Computed values

Task: estimate the r2SCAN meta-GGA result for C interstitial at the 90° Shockley partial dislocation in cubic Si (Fd-3m, No. 227) (Burgers vector 1/6⟨112⟩, line along ⟨110⟩, glide plane (111), core structure: glide set, with the double-period reconstruction, one defect per 15.4 Å of line) (remark: not checked against measurements).
Answer: transition level above the bulk valence band (+1/0, in the bulk) 0.12 eV and transition level above the bulk valence band (0/-1, in the bulk) 0.69 eV

Task: estimate the HSE06 on r2SCAN geometries result for the Ga vacancy at the As core of the 90° Shockley partial in GaAs (F-43m) (Burgers vector 1/6⟨112⟩, line along ⟨110⟩, glide plane (111), core structure: glide set, with the double-period reconstruction, one defect per 16.0 Å of line) (remark: not checked against measurements; includes the potential of a charged line, which depends on the cell).
Answer: transition level above the bulk valence band (-1/-3, at the core) 0.63 eV

Task: estimate the r2SCAN meta-GGA result for Si substituting for Al at an a-type threading edge dislocation (TED) in hexagonal AlN (P6₃mc, No. 186) (Burgers vector 1/3⟨11-20⟩, line along [0001], glide plane (1-100), core structure: 4 ring, one defect per 10.0 Å of line) (remark: not checked against measurements).
Answer: transition level above the bulk valence band (+1/0, at the core) 2.74 eV and transition level above the bulk valence band (0/-1, at the core) 3.06 eV

Task: estimate the r2SCAN meta-GGA result for the Ga vacancy at the threading screw (c-type) dislocation in hexagonal GaN (P6₃mc, No. 186) (Burgers vector [0001], line along [0001], lowest core structure found, one defect per 10.4 Å of line) (remark: not checked against measurements).
Answer: transition level above the bulk valence band (+1/0, at the core) 1.14 eV, transition level above the bulk valence band (0/-1, at the core) 1.55 eV, transition level above the bulk valence band (+1/0, in the bulk) 0.06 eV, transition level above the bulk valence band (0/-1, in the bulk) 1.00 eV, transition level above the bulk valence band (-1/-2, in the bulk) 1.33 eV and transition level above the bulk valence band (-2/-3, in the bulk) 1.77 eV

Q: What does r2SCAN meta-GGA give for the Si vacancy at the C core of the Frank partial of vacancy type in hexagonal SiC (P6₃mc, No. 186) (4H polytype, Burgers vector 1/4[0001], line along ⟨11-20⟩, fault plane (0001), lowest core structure found, one defect per 12.3 Å of line) (remark: not checked against measurements; a neighbour fills the vacancy at the core or in the bulk)?
A: The transition level above the bulk valence band (+2/+1, at the core) is 0.62 eV, the transition level above the bulk valence band (+1/0, at the core) is 0.82 eV, the transition level above the bulk valence band (0/-1, at the core) is 1.48 eV, the transition level above the bulk valence band (+2/+1, in the bulk) is 0.93 eV, the transition level above the bulk valence band (+1/-1, in the bulk) is 1.42 eV and the transition level above the bulk valence band (-1/-2, in the bulk) is 2.01 eV.